Simulation summary

otherwise uncovered (10$\bar{1}$0) surface of GaN, reaction OH* → O* + H* (decomposition of an adsorbed fragment; the group's H moves to a surface N atom that is three or more bonds from its site, and its O atom bonds to a surface Ga atom that is two bonds from its site) at two bonded surface atoms (Ga-OH and N-H), 1.32 nm² supercell by RPBE//r2SCAN+rVV10 (remark: r2SCAN+rVV10 missed its lab check on barriers) → activation energy E$_a$ 1.33 eV, backward reaction barrier 0.59 eV
a (001) superlattice of perovskite SrTiO3 and LaAlO3, 2 and 2 cation planes in turn, stress-free, space group P4bm, pseudocubic axes a ≤ b, single domain at 0 K and fixed strain by r2SCAN+rVV10 with PBEsol's Born charges and ε∞ (remark: this method missed its lab check; omits the quantum motion that keeps real SrTiO3 non-polar) → average total (electronic + ionic) dielectric constant 52.1, out-of-plane static dielectric constant 30.4, static dielectric constant along a 63.0, zero-frequency dielectric constant for E ∥ b 63.0, static k value in the c direction 30.4
a-InGaZnO (In:Ga:Zn = 10:1:1), O atom (neighbours Ga at 1.88 Å (which has 4 O), In at 2.14 Å (5 O), In at 2.40 Å (6 O)), defect-free, melt-quenched sample 4, broadened by 1 eV, energy scale aligned to the experimental peak of ZnO by r2SCAN with half a core hole (remark: not checked against measurements; a learned potential made the glass) → oxygen K-shell absorption cross-section σ at the spectrum's only peak 1.12 Mb
gas-phase dissociative electron attachment e⁻ + InMe2(vinyl) → InMe2 + C2H3⁻ by PBE0-D3(BJ)//ωB97X-D3(BJ) (remark: not checked against measurements) → 0 K thermochemical threshold energy 2.42 eV
Ti in place of one Al atom in the top plane of the Al/Co-terminated CoAl(110) surface by RPBE on rescaled rev-vdW-DF2 geometries (remark: the same calculation in rev-vdW-DF2 missed its lab check on pure metals) → formation energy of substitutional Ti on the Al site (referenced to the elemental solids) 0.07 eV, solute segregation energy (zero at the corresponding site 4.1 Å deep, negative where this site is more stable) 0.08 eV
wurtzite-type CoO(0001) surface with a bridging OH coverage of 5.7 nm⁻² (model of the native oxide of Co), reaction O-H* + Ru(tmm)(CO)3 → O-Ru(CO)3(tmm·H)* (Ru(tmm)(CO)3 = tricarbonyl(trimethylenemethane)ruthenium) at a full inhibitor layer of acetylacetone (enol) (bound by Hacac + OH* → C5H7O2* + H2O; 2.8 per nm²), surface cell area 1.40 nm² by r2SCAN+rVV10 (remark: not checked against measurements; other bonds change too) → ΔE$_{rxn}$ (separated reactants → adsorbed products) -0.14 eV
c-BN, vacancy on the nitrogen sublattice (V$_{N}$), charge -1, atom: B with 3 N at 1.54 to 1.80 Å and 1 B at 2.01 Å, 1.5 Å from the defect by r2SCAN ΔSCF (remark: such values missed their lab check, which had only other elements) → B 1s binding energy shift with respect to the pristine bulk -1.94 eV, initial-state contribution to the B 1s core-level shift relative to the perfect crystal -1.14 eV, final-state contribution to the B 1s core-level shift relative to the perfect crystal -0.80 eV
H2 adsorbed on fluorinated monoclinic ZrO2(-111), with 18.0 F per nm², coverage 0.75 per nm², intact by r2SCAN+rVV10 (remark: the surface is metastable, as it has a lower form) → net Bader charge of the adsorbate 0.01 e, ΔE$_{vac}$ on adsorption -0.06 eV
polar Pca2₁ HfO$_2$ with cation-site fractions of 6.25% Sc and 6.25% Nb, unstressed, disorder represented by a single Hf$_{28}$Sc$_2$Nb$_2$O$_{64}$ quasirandom cell by r2SCAN+rVV10 → direction-averaged clamped-strain static permittivity 22.0, static relative permittivity ε$_r$ along the long axis a at constant strain 19.6, clamped static relative permittivity along b 23.9, ε$_{33}$^S (static, polar axis c) 22.4
polar orthorhombic (Pca21) ZrO2 with Sc on 3.12% of the cation sites and Nb on 3.12% of the cation sites, stress-free, one quasi-random Zr30ScNbO64 cell by r2SCAN+rVV10 → mass density 5.991 g cm⁻³, effective polar phonon frequency 305 cm⁻¹
atomic H adsorbed on Ru(0001) precovered with 1.3 dmpd per nm², 1.59 nm² cell, dmpd: 2,4-dimethylpentadienyl by RPBE//rev-vdW-DF2 (remark: the same calculation in rev-vdW-DF2 missed its lab check on clean surfaces) → formation energy relative to H$_2$(g) -0.41 eV
bare Si(100), with buckled dimers (p(2×2)), C atom (in C9H24HfN3; bonded to 2 H, N and C; one of 3 alike) of the adsorbed product of the step Hf(NEtMe)4 → Hf(NEtMe)3* + NEtMe*, coverage 0.85 per nm² by HSE06 ΔSCF on r2SCAN+rVV10 geometries (remark: its lab check passed, but had no case like this; the product may have lower forms) → C 1s binding energy (referenced to the vacuum level of the adsorbate-free surface, calibrated to one measured line) 291.01 eV
amorphous In-Ga-Zn oxide (In:Ga:Zn = 4:1:1), Zn atom (bonded to 4 O; 3.61 Å from the defect) at an O vacancy holding one H (charge -1; as H on metal; the missing O was bonded to 2 In and 2 Ga; nearest metals Ga at 1.8 Å, Ga at 2.2 Å, In at 2.3 Å, In at 2.3 Å and Ga at 3.4 Å) by HSE06 on r2SCAN geometries (remark: such values missed their lab check; a learned potential made the glass; the structure isn't a minimum in HSE06; it may ionize in a larger cell; metals trap two of the electrons, and in HSE06 such forms are almost never as stable as charge +1; the sign means little, as η is near 1) → C_Q (e²qQ/h) of ⁶⁷Zn -20.7 MHz
alpha-quartz SiO$_2$ (P3$_2$21, no. 154), magnesium-nitrogen pair (Mg$_{Si}$–N$_{O}$), charge +2, spin 1/2, about C1 symmetry, nucleus: Mg with 4 O at 1.82 to 2.14 Å, part of the defect, 2.88 Å from the atom with the most spin by PBEsol on HSE06 geometries → spin-up minus spin-down electron count in the atom's Voronoi cell 0.006 electrons
cyclo[C(CH$_2$CH$_3$)(SiCl$_3$)CHCHCHCH]* on Ru/Si-terminated CsCl-type RuSi(110) by optB88-vdW//rev-vdW-DF2 (remark: the same calculation in rev-vdW-DF2 missed its lab check on binding energies) → adsorption Gibbs free energy ΔG$_{ads}$(T, p) at T = 200 °C and p = 10 Pa, harmonic approximation 0.59 eV, adsorption Gibbs free energy ΔG$_{ads}$(T, p) at T = 300 °C and p = 10 Pa, harmonic approximation 0.90 eV, adsorption Gibbs free energy ΔG$_{ads}$(T, p) at T = 400 °C and p = 10 Pa, harmonic approximation 1.21 eV
polar orthorhombic (Pca21) Hf0.5Zr0.5O2 with Sc on 6.25% of the cation sites and compensating vacancies on 1.56% of the O sites, stress-free, one quasi-random Hf15Zr15Sc2O63 cell, lowest unconstrained path found for polarization reversal in 32 formula units by r2SCAN+rVV10 (remark: not checked against measurements; its saddle is one of uniform reversal) → polarization switching barrier 44.2 meV per formula unit